| Formula | Space group | Theory | Magnitude of the valence-band spin splitting [meV] | Valence-band linear Rashba/Dresselhaus spin-splitting coefficient [eV Å] | Conduction-band spin splitting Δc [meV] | Linear spin-splitting coefficient of the conduction band [eV Å] |
|---|---|---|---|---|---|---|
| NbNaCsOF₅ | #60 | r2SCAN+SOC | 0.00 | 0.00 | 0.00 | 0.00 |
| Ba₆N₃H₂Cl | #164 | r2SCAN+SOC | 0.00 | 0.00 | 0.00 | 0.00 |